Computed values

With r2SCAN+rVV10, we obtain for the reaction BuNH2 → C4H10N* + H* (by N-H scission, opening one of the surface's Si-O bonds; BuNH2 = butylamine) on amorphous SiO<sub>2</sub> with 4.1×10¹⁴ OH/cm² (in-plane cell area 1.45 nm²) (remark: one patch of a glass that a learned potential made; the slab has a lower form) a r(H–O) for the bond formed, product structure of 0.97 Å and a r(N–Si) for the bond formed, product structure of 1.68 Å.
With r2SCAN+rVV10, we obtain for the reaction Hacac → acac* + H* (by O-H scission; Hacac = acetylacetone (enol)) on amorphous MoO<sub>3</sub> with 4.1 OH/nm² (model of the native oxide on Mo) (in-plane cell area 1.46 nm²) (remark: one patch of a glass that a learned potential made; the product is barely a minimum) a r(H–O) for the bond formed, product structure of 1.05 Å and a r(O–Mo) for the bond formed, product structure of 1.91 Å.